* 4H-carborundum [P63mc, no. 186], aluminum substitutional on silicon complexed with a silicon-on-carbon antisite defect, in its lowest form at each charge: HSE06 hybrid DFT (remark: the pair may not be bound; not checked against measurements) transition level above the valence band top at a hydrostatic volume change of -1.5% (0/-1) 1.502 eV, transition level above the valence band top at a hydrostatic volume change of +1.5% (0/-1) 1.432 eV, transition level above the valence band top at -2% biaxial strain in the (001) plane (0/-1) 1.259 eV, transition level above the valence band top at +2% biaxial strain in the (001) plane (0/-1) 1.469 eV, transition level above the valence band top at -1% strain under uniaxial stress along [100] (0/-1) 1.375 eV, transition level above the valence band top at +1% strain under uniaxial stress along [100] (0/-1) 1.450 eV
* m-zirconium oxide, magnesium substitutional on zirconium complexed with a titanium substitutional on zirconium, in its lowest form at each charge: HSE06 hybrid DFT (remark: not checked against measurements) transition level above the valence band top at a hydrostatic volume change of -1.5% (0/-2) 1.396 eV, transition level above the valence band top at a hydrostatic volume change of +1.5% (0/-2) 1.368 eV, transition level above the valence band top at -2% biaxial strain in the (001) plane (0/-2) 1.495 eV, transition level above the valence band top at +2% biaxial strain in the (001) plane (0/-2) 1.326 eV, transition level above the valence band top at -1% strain under uniaxial stress along [100] (0/-2) 1.400 eV, transition level above the valence band top at +1% strain under uniaxial stress along [100] (0/-2) 1.358 eV
* β-gallia [C2/m, no. 12], beryllium substitutional on gallium complexed with a fluorine substitutional on oxygen, in its lowest form at each charge: HSE06 hybrid DFT (remark: the supercell may bias an open shell's anisotropy; not checked against measurements) transition level above the valence band top at a hydrostatic volume change of -1.5% (+1/0) 0.461 eV, transition level above the valence band top at a hydrostatic volume change of +1.5% (+1/0) 0.506 eV, transition level above the valence band top at -2% biaxial strain in the (001) plane (+1/0) 0.226 eV, transition level above the valence band top at +2% biaxial strain in the (001) plane (+1/0) 0.672 eV, transition level above the valence band top at -1% strain under uniaxial stress along [100] (+1/0) 0.438 eV, transition level above the valence band top at +1% strain under uniaxial stress along [100] (+1/0) 0.531 eV
* monoclinic hafnium dioxide [P21/c, no. 14], strontium substitutional on hafnium complexed with a tungsten substitutional on hafnium, in its lowest form at each charge: HSE06 hybrid DFT (remark: the supercell may bias an open shell's anisotropy; not checked against measurements) transition level above the valence band top at a hydrostatic volume change of -1.5% (0/-1) 3.366 eV, transition level above the valence band top at a hydrostatic volume change of +1.5% (0/-1) 3.367 eV, transition level above the valence band top at +2% biaxial strain in the (001) plane (0/-1) 3.323 eV, transition level above the valence band top at -1% strain under uniaxial stress along [100] (0/-1) 3.383 eV, transition level above the valence band top at +1% strain under uniaxial stress along [100] (0/-1) 3.321 eV
* hafnium zirconate [Pc, no. 7], nitrogen substitutional on oxygen complexed with a tungsten substitutional on hafnium, an ordered alloy, in its lowest form at each charge: HSE06 hybrid DFT (remark: the supercell may bias an open shell's anisotropy; its two charges lie on unlike sites or axes; not checked against measurements) transition level above the valence band top at a hydrostatic volume change of -1.5% (0/-1) 4.055 eV, transition level above the valence band top at a hydrostatic volume change of +1.5% (0/-1) 4.129 eV, transition level above the valence band top at -2% biaxial strain in the (001) plane (0/-1) 4.001 eV, transition level above the valence band top at +2% biaxial strain in the (001) plane (0/-1) 4.239 eV, transition level above the valence band top at -1% strain under uniaxial stress along [100] (0/-1) 3.993 eV, transition level above the valence band top at +1% strain under uniaxial stress along [100] (0/-1) 4.177 eV
* zinc-blende InP [F-43m], Mg on In's site next to P on In's site, in its lowest form at each charge: HSE06 hybrid DFT transition level above the valence band top at a hydrostatic volume change of -1.5% (0/-1) 1.286 eV, transition level above the valence band top at -2% biaxial strain in the (001) plane in the most favourable orientation (0/-1) 1.229 eV, transition level above the valence band top at -1% strain under uniaxial stress along [110] in the most favourable orientation (0/-1) 1.238 eV, transition level above the valence band top at +1% strain under uniaxial stress along [110] in the most favourable orientation (0/-1) 1.263 eV
* rutile germanium oxide, vanadium substitutional on germanium, in its lowest form at each charge: HSE06 hybrid DFT (remark: the supercell may bias an open shell's anisotropy; not checked against measurements) transition level above the valence band top at a hydrostatic volume change of -1.5% (0/-1) 2.782 eV, transition level above the valence band top at a hydrostatic volume change of +1.5% (0/-1) 2.636 eV, transition level above the valence band top at -2% biaxial strain in the (001) plane (0/-1) 2.846 eV, transition level above the valence band top at +2% biaxial strain in the (001) plane (0/-1) 2.612 eV, transition level above the valence band top at -1% strain under uniaxial stress along [100] (0/-1) 2.730 eV, transition level above the valence band top at +1% strain under uniaxial stress along [100] (0/-1) 2.697 eV